Computed values

Compound; Symmetry; System; Functional; Remark; Result
amorphous SiBCN with 8 at.% H (Si₂₈B₂₄N₅₄C₈H₁₀ model); -; reaction Si-N + CH3OH → Si-OCH3 + H-N of one molecule with one Si-N bond, for one 1.75 Å Si–N linkage taken as typical, its target Si having 4 bonds to N and its leaving N bridging 3 Si at 99° and 125° to the linkage, computed before adding the molecule; r²SCAN+rVV10; the glass is a bond-switching model; "attacked-Si Bader charge 3.11 e; Bader charge of the leaving nitrogen -2.32 e"
amorphous In-Ga oxide (In:Ga = 3:1); -; "In atom (neighbours O at 2.07, 2.19, 2.21, 2.24 and 2.31 Å; H at 1.80 Å; nearest metal Ga at 3.07 Å; 1.8 Å from the defect) at interstitial H (charge -1; as H on metal; nearest metals In at 1.8 Å, In at 1.9 Å, In at 2.9 Å, In at 3.2 Å and In at 3.3 Å)"; r2SCAN; "not checked against measurements; a learned potential made the glass; usually not the lowest form at this charge; without the cell's charged background, about 0.2 eV higher per unit of positive charge; with the core hole its sign may differ"; "In 1s binding energy shift without final-state effects, relative to the In average in the defect-free film -0.24 eV; In 1s BE shift (initial state only, same atom, defective minus pristine) -0.21 eV"
amorphous InGaZnO_x (In/Ga/Zn molar ratio 1/2/1); -; "O atom (bonded to 2 In, 1 Ga and 1 Zn; 3.90 Å from the defect) at interstitial H (charge -1; as a hydroxyl; nearest metals Zn at 2.5 Å, Zn at 2.5 Å, Ga at 2.6 Å, Ga at 2.6 Å and Ga at 2.9 Å)"; LAK on r²SCAN geometries; "such values missed their lab check; a learned potential made the glass; metals trap two of the electrons, and in HSE06 such forms are almost never as stable as charge +1; includes a lasting rearrangement of the glass"; ¹⁷O quadrupole coupling constant (C_Q) 3.09 MHz
h-boron nitride; #194; Cu in an interstitial position (Cuᵢ); r²SCAN+rVV10 with HSE06 band edges; a lower state may be missing; "upper limit of the stable charge-state range 1 e; lowest charge state that is stable -1 e"
amorphous Ga-Zn oxide (Ga:Zn = 2:1); -; 96 O atoms, defect-free, quenched sample 8; r2SCAN; "such values missed their lab check; a learned potential made the glass"; "mean abs(C_Q) of O-17 over all sites 4.83 MHz; mean abs(C_Q) of ¹⁷O (87 sites, O–metal CN = 3) 5.05 MHz; mean abs(C_Q) of ¹⁷O (7 sites, O–metal CN = 4) 2.53 MHz"
SiH₂I₂* dissociation into SiH₂I* and I* on Si-terminated Mo₃Si(110) with 8.9 preadsorbed Cl atoms per nm²; -; lateral cell area: 1.35 nm²; harmonic transition-state theory on r²SCAN+rVV10//rev-vdW-DF2; "the same calculation in rev-vdW-DF2 missed its lab check on clean surfaces' barriers; the layer rearranges into a higher form than its reference, and a lower one may exist"; "lg(k_rev/s⁻¹) at 300 °C, site-normalised, unit coverages -1.7; decadic logarithm of the reactive sticking coefficient at 300 °C in the absence of blocking by the layer -29.5"
CH₃OH* → CH₂OH* + H* on Rh(211) at a MeCp precoverage of 1.7 nm⁻²; -; lateral cell area: 1.78 nm²; harmonic transition-state theory on RPBE//rev-vdW-DF2; "the layer has a lower arrangement that the search missed; any barrier to entering the layer is left out"; decadic logarithm of the reactive sticking coefficient at 300 °C in the absence of blocking by the layer -8.7
ordinary near-interface As–As bond in Al₂O₃/In₀.₅Ga₀.₅As(001) (As-terminated substrate); -; 1.2 Å into the In0.5Ga0.5As from interface 2, the lower As-terminated (001) face of In0.5Ga0.5As against Al2O3, total charge 0, reaction: among the atoms of As-As + HF, a step that breaks As-H, As-As and Al-F and forms As-As, As-H, Al-O, Al-F, O-Al and Al-F; HSE06 + transition-state theory with a kT/h prefactor; "one path at one site in one model; a more direct path may be much lower; not checked against measurements"; "log10 kf (kf in s⁻¹, ZPE-corrected) at 125 °C -2.1; log10 kf (kf in s⁻¹, ZPE-corrected) at 400 °C 4.3; log10(k_rev/s⁻¹) with zero-point energy correction at 125 °C -14.3; log10(k_rev/s⁻¹) with zero-point energy correction at 400 °C -3.0"
β-trisilicon tetranitride; -; B-O pair (B_Si–O_N), on N bonded to 3 Si at 1.74 Å on average, magnetization 1 μB per cell at charge -1 and 0 μB per cell at charge -2, not the lowest-energy form at charge -1; HSE06; "one charge is never the lowest (negative U); the pair isn't bound at some charges; such barriers missed their lab check, and real ones can be far lower"; "ΔEb for electron capture, q = -1 (classical, from potential energy curves along the configuration coordinate) 0.00 eV; Marcus electron-capture barrier, q = -1 0.00 eV; Marcus barrier for hole capture in charge state -2 0.81 eV"
AlN (P63mc) with In on 2.78% of the Al sites (1.3×10²¹ cm⁻³); -; periodic array of neutral dopants, at the undoped r2SCAN lattice, no spin-orbit coupling; HSE06 on r²SCAN geometries; not checked against measurements; "valence-band shift ΔEv relative to the undoped crystal, aligned at the host cores 0.010 eV; spectral weight retained by the valence band edge 93 %; In contribution to the valence band maximum 2.0 %; energy shift of the bottom of the conduction band on doping, with the cores of the host atoms lined up -0.192 eV; retained spectral weight at the conduction band minimum (CBM) 95 %; In character of the CBM 8.9 %"
non-crystalline Ga-Zn oxide of metal composition Ga:Zn = 1:2; -; "H atom (neighbours Zn at 1.64 Å (which has 2 O), Zn at 1.82 Å (3 O); nearest O at 2.62 and 2.69 Å) at an O vacancy holding one H (charge 0; as H on metal; the missing O was bonded to 4 Zn; nearest metals Zn at 1.5 Å, Zn at 1.6 Å, Zn at 1.8 Å, Zn at 2.4 Å and Zn at 3.5 Å)"; LAK on r²SCAN geometries; "a learned potential made the glass; this form is never the stable one in HSE06"; s-orbital spin population in the atom's PAW sphere 0.068 electrons
non-crystalline In-Ga oxide of metal composition In:Ga = 2:1; -; "O atom (bonded to 3 In and 1 Ga; 2.97 Å from the defect) at interstitial H (charge +1; as a hydroxyl; nearest metals In at 2.5 Å, In at 2.7 Å, Ga at 2.7 Å, In at 2.7 Å and In at 2.9 Å)"; r2SCAN; "such values missed their lab check; a learned potential made the glass"; "¹⁷O quadrupole coupling constant (C_Q) -2.10 MHz; quadrupole asymmetry parameter η 0.74"